First-principles data

Task: estimate the r²SCAN+SOC result for the Sc4C2SbTe (11-20) surface in P-6m2 (6.9 Å thick film).
Answer: conduction band minimum below the vacuum level 3.42 eV

Task: estimate the r²SCAN+D3(BJ)-ATM+SOC result for a 2D sheet of InGaSTe in R3m (number of layers: 2).
Answer: directional harmonic mean hole mass ⟨1/mh*⟩⁻¹ 0.186 m₀

Task: estimate the PBEsol+D3(BJ) result for CdIn2SnAs2P2 in Fmm2.
Answer: cell volume per atom 25.7 Å³ per atom

Q: What does PET-OMAD-S (machine-learned potential) give for the (010) surface of In6Ga2Bi in C2/m (9.4 Å film)?
A: The specific surface energy is 0.43 J m-2.

Q: What does r²SCAN+SOC give for the Pd3Au3Ag (0001) surface in P6_3/m (11.7 Å thick film)?
A: The E_vac − EF is 5.23 eV.

Q: What does GGA-PBEsol give for the (11-20) surface of Zr4InSiC2 in P-6m2 (8.3 Å film)?
A: The E_vac − EF is 3.00 eV.

Q: What does HSE06 give for a Ni_Pt center (site 2 of 5) in VPt12Zn3 in P4/mmm (dopant: Ni, 8.33%)?
A: The DOS near EF (about ±0.4 eV) is 0.504 states/eV per atom.

Q: What does PET-MAD-S 1.6 (machine-learned potential) give for VW3CN3 in P3m1?
A: The G_VRH is 162.0 GPa, the Young's modulus (Voigt–Reuss–Hill average) is 414.8 GPa, the single-crystal elastic constant C11 is 526.6 GPa, the single-crystal elastic constant C12 is 180.4 GPa, the single-crystal elastic constant C13 is 188.6 GPa and the single-crystal elastic constant C33 is 681.1 GPa.